Simulation summary

Task: estimate the ωB97X result for Ga2BiSb in P-4m2 (P-4m2 order with 33% unlike pairs) (remark: doubtful: it includes the strain energy of another functional's geometry).
Answer: total energy minus that of the P4̄m2 configuration in which 17% of pairs are unlike -6.042 meV per atom